Calculated properties

1. MgZnO₂ (Pmc2₁) with Ga replacing 3.12% of the Mg atoms, a dopant density of 6.6×10²⁰ cm⁻³, ordered alloy, periodic dopants in charge state q = 0, undoped lattice parameters from r2SCAN, w/o SOC: TASK on r²SCAN geometries (remark: the same calculation in HSE06 missed its lab check) rigid-band electron optical mass along [100] of the dopant-free host at the same carrier concentration 0.446 m0, b-axis optical effective mass of the pure host with the Fermi level rigidly shifted to give the same electron density 0.473 m0, c-axis optical effective mass of the undoped host at the same electron density in the rigid-band approximation 0.458 m0
2. aqueous acid-hydrolysis intermediate for Ge-O bond cleavage in the SiGe cluster model GeH(SiH₃)₂-OH with H₃O⁺, 3 further explicit waters, etchant at 1 mol/L, associative path; at this point: adduct: ωB97M-V/SMD//B3LYP-D4 Wiberg bond index of the Ge–O bond to the leaving group 0.15, net atomic charge of the germanium centre from intrinsic atomic orbitals 0.44 e, IAO charge on the leaving O -0.74 e
3. amorphous gallium-zinc oxide (2:1 Ga:Zn), H atom (of a hydroxyl; nearest O at 0.987 and 1.74 Å; its O has Ga at 1.84 Å (which has 4 O), Zn at 1.89 Å (4 O)) at interstitial H (charge +1; as a hydroxyl; nearest metals Zn at 2.4 Å, Ga at 2.5 Å, Ga at 2.8 Å, Ga at 2.8 Å and Ga at 2.9 Å): HSE06 on r²SCAN geometries (remark: such values missed their lab check, which had only other elements; a learned potential made the glass; includes a lasting rearrangement of the glass) C_Q(²H) 0.223 MHz, electric field gradient asymmetry parameter 0.11
4. reaction Co(tmeda)Cl* → CoCl* + tmeda* on Co(0001), tmeda: tetramethylethylenediamine: harmonic transition-state theory on optB88-vdW//rev-vdW-DF2 (remark: the same calculation in rev-vdW-DF2 missed its lab check on barriers; no saddle, and the path may rise further) 300 °C reverse rate constant per site at unit coverages, log10(k/s⁻¹) 8.8
5. solid Fe(C16H21N) (C16H21N has SMILES CCCCN(Cc1ccc[cH-]1)C[c-]1cccc1), molecular crystal in the P21/c structure, primitive cell of 4 formula units: PBE0-D4//rev-vdW-DF2 (remark: the same calculation in rev-vdW-DF2 missed its lab check on differences between like compounds) sublimation energy excluding zero-point and thermal contributions 99.1 kJ/mol, ΔH_sub(298 K) estimated as ΔE_static − 2RT 94.1 kJ/mol, ΔE_disp (D4 part of the static sublimation energy) 105.6 kJ/mol
6. single Rh-for-Ru substitution in the uppermost atomic plane of Ru(0001): RPBE on rescaled rev-vdW-DF2 geometries (remark: the same calculation in rev-vdW-DF2 missed its lab check on pure metals) E_f(Rh_Ru) with respect to solid Rh and Ru -0.28 eV, solute segregation energy (zero at the corresponding site 4.2 Å deep, negative where this site is more stable) -0.24 eV
7. one In adatom at the A step of Pd(111), the step with a square microfacet: RPBE (remark: the slab's magnetism may be an artefact) step attachment energy at the ascending step edge, relative to the terrace (negative if bound to the step) -0.583 eV
8. α-cristobalite SiO₂(101) surface with 4.9 single silanol groups per nm², band of the bend of OH bonded to Hf and Ti (one mode per cell) at the reacting site after the step Hf-O-H* + TiCl4 → Hf-O-TiCl3* + HCl (earlier: HfCl4 binds at O-H and loses Cl as HCl, then H2O replaces the grafted group's Cl with OH, releasing HCl (three times)), cell area 1.6 nm²: rev-vdW-DF2 (remark: such values missed their lab check in r2SCAN+rVV10; the product may have lower forms) harmonic normal-mode frequency 744 cm⁻¹
9. HCOOH(ads) → COOH(ads) + H(ads) on Rh(111) at a PF₃ precoverage of 3.0 nm⁻², surface cell area 1.01 nm²: harmonic transition-state theory on RPBE//rev-vdW-DF2 (remark: any barrier to entering the layer is left out) log10 γ (reaction probability per gas-phase collision with the surface, no blocking by the layer, 300 °C) -8.8
10. clean alpha-Al₂O₃ (0001), band of the umbrella of CH3 bonded to Si (2 modes per cell) at the reacting site after the step SiMe2(NMe2)2 → SiMe2(NMe2)* + NMe2*, cell area 1.4 nm²: r²SCAN+rVV10 (remark: such values missed their lab check in r2SCAN+rVV10; other bonds also changed, which the equation doesn't show; the product may have lower forms) ω_harm (lowest mode of the band) 1273 cm⁻¹, ω_harm (highest mode of the band) 1298 cm⁻¹, harmonic vibrational frequency for an electric field normal to the surface 1291 cm⁻¹, harmonic frequency ω as probed by a surface-parallel IR field 1280 cm⁻¹
11. Ni(CO)₄ on the CO-modified NiSi₂(111) slab (silicon termination, initial CO surface density 5.2 per nm²), surface cell area 1.15 nm²: rev-vdW-DF2 (remark: this method missed its lab check on clean surfaces) adsorbate binding energy (negative = attractive) -0.50 eV, change in adsorption energy relative to the clean surface (positive = weaker binding) -0.12 eV
12. reaction Mo(N(CH3)2)3(NH)* → Mo(N(CH3)2)2(NH)* + N(CH3)2* on Mo/N-terminated β-Mo2N(001): optB88-vdW//rev-vdW-DF2 (remark: the same calculation in rev-vdW-DF2 missed its lab check) E_TS − E_IS, with the adsorbed reactant as initial state 0.85 eV
13. reaction NbBr₅* + Si* -> NbBr₄* + SiBr* on silicon-terminated NbSi₂(101̄2) precovered with 13.7 Si/nm², surface cell area 1.53 nm²: RPBE//rev-vdW-DF2 (remark: the layer has a lower arrangement that the search missed; the surface itself rearranges) ΔE_TS relative to the clean surface (gas-phase reference for both) 1.04 eV
14. otherwise bare GaSb(110), reaction Ga(C2H5)2* → GaC2H5* + H* + C2H4(g) (β-hydride elimination; the group's β H atom goes to a surface Ga atom that is three or more bonds from its site) at two bonded surface atoms (Ga-H and Sb-Ga(C2H5)2), 1.58 nm² surface cell: transition-state theory on r²SCAN+rVV10 (remark: not checked against measurements; the products lie above the transition state) log10 of the rate coefficient for crossing the barrier, in s⁻¹, at 400 °C 3.6, log10 of the rate coefficient for crossing the barrier, in s⁻¹, at 550 °C 5.3, log10 of the rate coefficient for crossing the barrier, in s⁻¹, at 700 °C 6.5
15. 2H-MoS2 (space group P63/mmc), C on S's site next to C on S's site, 2H polytype, at the measured lattice, charge 0, D3h symmetry, local vibrational mode: the highest of 5, shared by the defect's C and C: r2SCAN meta-GGA mode frequency (harmonic) 712 cm⁻¹, harmonic LVM frequency ω of the doubly ¹³C-labeled defect (both ¹²C replaced) 686 cm⁻¹
16. amorphous Si3N4 with 4.3 NH2 and 4.3 NH per nm², band of the N-H stretch of NH bonded to two Si (one mode per cell) at the reacting site before the step N-H* + SiMe3(NMe2) → N-SiMe3* + HNMe2, 1.2 nm² cell: rev-vdW-DF2 (remark: such values missed their lab check in r2SCAN+rVV10; one small patch, and a learned potential made the glass) harmonic normal-mode frequency 3448 cm⁻¹
17. ordered Mg₀.₁₂₅Zn₀.₈₇₅Se (space group No. 216), point defect Nᵢ, ordered alloy: DD-RSH-CAM nearest-neighbor N-Se distance (charge state +1) 1.72 Å, nearest-neighbor N-Se distance (charge state 0) 1.83 Å, nearest-neighbor N-Zn distance (charge state -1) 1.93 Å
18. gas-phase dissociative ionization e⁻ + BMe3(thf) → BMe2(thf)⁺ + CH3 + 2 e⁻, thf: tetrahydrofuran: B2GP-PLYP-D3(BJ)//ωB97X-D3(BJ) (remark: not checked against measurements) 0 K thermochemical threshold energy 7.91 eV
19. zinc selenide (ZnSe) (space group No. 216), substitutional Na on the Zn site at a perfect screw dislocation, b = 1/2⟨110⟩, line direction ⟨110⟩, lowest-energy core structure found, one defect per 16.0 Å of line: r2SCAN meta-GGA shortest bond length of Na at the dislocation core in the -1 charge state 2.73 Å, q_Löwdin(Na) at the dislocation core, defect charge q = -1 0.63 e, distance of the lowest-energy site from the dislocation core centre, charge state -1 2.4 Å, excess Voronoi volume of its most stable site in the clean dislocation core, for charge state -1 0.1 %
20. amorphous phase of In-Ga-Zn-O with 1:4:1 cation stoichiometry, Ga atom (bonded to 6 O; 3.63 Å from the defect) at interstitial H (charge +1; as a hydroxyl; nearest metals Ga at 2.3 Å, Zn at 2.4 Å, Zn at 2.4 Å, Ga at 2.7 Å and Ga at 3.0 Å): r2SCAN meta-GGA (remark: not checked against measurements; a learned potential made the glass; without the cell's charged background, about 0.2 eV higher per unit of positive charge; with the core hole its sign may differ) initial-state chemical shift of the Ga 1s binding energy from its mean in the defect-free film 0.26 eV, initial-state chemical shift of the Ga 1s XPS binding energy from the same atom's defect-free value -0.08 eV
21. gaseous Si(allyl)Cl3, name: (allyl)trichlorosilane: G0W0@ωB97X-D3(BJ)//ωB97X-D3(BJ) (remark: not checked against measurements) negative of the energy of occupied level 14 relative to vacuum, counted from the highest, degenerate levels grouped 22.7 eV, negative of the energy of occupied level 15 relative to vacuum, counted from the highest, degenerate levels grouped 25.4 eV, negative of the energy of occupied level 16 relative to vacuum, counted from the highest, degenerate levels grouped 25.4 eV, negative of the energy of occupied level 17 relative to vacuum, counted from the highest, degenerate levels grouped 26.5 eV
22. amorphous phase of In-Ga-Zn-O with 1:3:6 cation stoichiometry, O atom (bonded to 2 Ga and 1 Zn; 3.02 Å from the defect) at an O vacancy holding one H (charge +1; as H on metal; the missing O was bonded to 4 Zn; nearest metals Zn at 2.0 Å, Zn at 2.0 Å, Zn at 2.9 Å, Zn at 2.9 Å and Zn at 3.3 Å): HSE06 on r²SCAN geometries (remark: such values missed their lab check; a learned potential made the glass; the sign means little, as η is near 1) nuclear quadrupole coupling constant C_Q of ¹⁷O 5.28 MHz
23. amorphous In-Zn oxide (In:Zn = 5:1), O atom (neighbours In at 2.03 Å (which has 6 O), In at 2.04 Å (5 O), In at 2.10 Å (5 O)), defect-free, quenched sample 3, 1 eV broadening, energy scale calibrated to ZnO's measured peak: r²SCAN with half a core hole (remark: not checked against measurements; a learned potential made the glass) oxygen K-edge photoabsorption cross section at peak 1 of 3 1.09 Mb, σ_peak (O K-edge, 2nd of 3 peaks) 1.13 Mb, O K-edge XAS peak height (absolute cross section, 3rd of 3 peaks) 0.45 Mb
24. amorphous gallium-zinc oxide (1:2 Ga:Zn), H atom (of a hydroxyl; nearest O at 0.996 and 1.68 Å; its O has Zn at 2.00 Å (which has 4 O), Zn at 2.06 Å (4 O), Ga at 2.12 Å (3 O)) at interstitial H (charge -1; as a hydroxyl; nearest metals Zn at 2.5 Å, Ga at 2.5 Å, Zn at 2.6 Å, Ga at 2.7 Å and Zn at 2.8 Å): HSE06 on r²SCAN geometries (remark: such values missed their lab check, which had only other elements; a learned potential made the glass; it may ionize in a larger cell; metals trap two of the electrons, and in HSE06 such forms are almost never as stable as charge +1) C_Q(²H) 0.206 MHz, electric field gradient asymmetry parameter 0.04
25. amorphous indium-gallium oxide (1:5 In:Ga), O atom (bonded to 3 Ga; 2.33 Å from the defect) at an O vacancy holding one H (charge -1; as H on metal; the missing O was bonded to 4 Ga; nearest metals Ga at 1.4 Å, Ga at 1.8 Å, Ga at 2.3 Å, Ga at 2.5 Å and Ga at 3.3 Å): LAK on r²SCAN geometries (remark: such values missed their lab check; a learned potential made the glass; it may ionize in a larger cell; metals trap two of the electrons, and in HSE06 such forms are almost never as stable as charge +1; the sign means little, as η is near 1) nuclear quadrupole coupling constant C_Q of ¹⁷O -5.14 MHz
26. atomic oxygen occupying a subsurface interstice of silicon/titanium-terminated TiSi(210), axes b < c < a, the most weakly bound atom of an adsorbed layer of 10.3 O atoms/nm² (10 per cell), with the others left on the surface, most stable site up to 2.15 Å deep: rev-vdW-DF2 (remark: this method missed its lab check on pure metals) energy referenced to oxygen adsorbed on the surface -0.31 eV
27. hydroxyl-covered monoclinic HfO₂(001) with 7.6 bridged OH groups per nm², band of the O-H stretch of weakly hydrogen-bonded OH bonded to two Hf (one mode per cell) at the reacting site before the step O-H* + O-HfCl3* → (O)2HfCl2* + HCl (earlier: HfCl4 binds at O-H and loses Cl as HCl; one surface proton had also moved), cell area 1.1 nm²: r²SCAN+rVV10 (remark: such values missed their lab check in r2SCAN+rVV10; rough for a hydrogen-bonded group) 0→1 transition wavenumber (Morse oscillator estimate) 3533 cm⁻¹
28. regular As-As bond + H, near the Al₂O₃/In₀.₅Ga₀.₅As(001) interface, As-terminated, within In₀.₅Ga₀.₅As at 1.2 Å from interface 2, formed by Al₂O₃ and the lower In₀.₅Ga₀.₅As(001) surface terminated by arsenic: HSE06 hybrid DFT (remark: one site in one model; the passivant doesn't stay bonded at the defect) net spin magnetic moment in charge state +1 0.00 Bohr magnetons, d_min of the H atom (bond to As, q = +1) 1.516 Å, partial charge of the hydrogen atom from intrinsic atomic orbitals, charge state +1 0.00 e
29. the aqueous cleavage of the Hf-N bond of HfF3-NHHf(OH)3 (a cluster model of the oxidised surface of a nitride of Hf) by HF with H3O⁺, 3 further explicit waters, etchant at 1 mol/L, its parts already together, a path on which the metal first binds the new group: PBE0-D3(BJ)/SMD//B3LYP-D4 (remark: this method missed its lab check; the change with temperature is unreliable; the metal has fewer neighbors than in many solids, so may react far more easily than its film; the metal may hold too few waters; ωB97M-V's barriers on metals are below measured ones; forms with a further bridge, which can be much lower, were left out) lg(k/s⁻¹) per bond from Eyring theory at 80 °C and c(preassociated etchant) = 1 mol/L 4.9
30. clean 2×1-reconstructed Si₀.₂₅Ge₀.₇₅(001) surface, gain peak (mostly the scissor of PH2 bonded to Si) in the infrared difference spectrum (after less before, reacting groups only, field normal to the surface, 20 cm-1 line width) of the step PH3(g) → PH2* + H* (at the two atoms of one dimer (bare Si and bare Si)), cell area 2.5 nm²: r²SCAN+rVV10 (remark: the product may have lower forms) harmonic normal-mode frequency 1072 cm⁻¹
31. monoclinic gallium oxide, nearest-neighbor Ge_Ga–Fe_Ga pair, charge 0, spin 2, on the Ga site with 4 O at a mean 1.84 Å and the Ga site with 6 O at a mean 2.00 Å, about C1 symmetry, nucleus: Ge with 4 O at 1.73 to 1.78 Å, part of the defect, 3.32 Å from the atom with the most spin: HSE06 hybrid DFT germanium-73 quadrupole coupling constant (QCC) 27.3 MHz, asymmetry parameter η 0.50, integrated spin magnetization in the atom's Voronoi volume 0.003 electrons, l = 1 component of the spin population in the atom's PAW sphere 0.001 electrons, d-orbital spin population in the atom's PAW sphere 0.001 electrons
32. (001)-oriented polar orthorhombic Hf₀.₅Zr₀.₅O₂ (space group Pca2_1) between short-circuited titanium-terminated TiN(111) electrodes, 8 cation planes thick, ordered alloy, rock-salt TiN strained to fit the film, abrupt single-domain model, polarization counted from cubic fluorite, polarized from bottom to top, with one added H atom between cation planes 2 and 3 from the bottom, one per 79 Å², neutral cell: r²SCAN+rVV10 (remark: not checked against measurements; the defect may be spread over several sites; the film became distorted at an interface) closest H–Zr separation for the added H after ionic relaxation 2.03 Å, closest H–O separation for the added H after ionic relaxation 2.31 Å, closest H–Hf separation for the added H after ionic relaxation 2.26 Å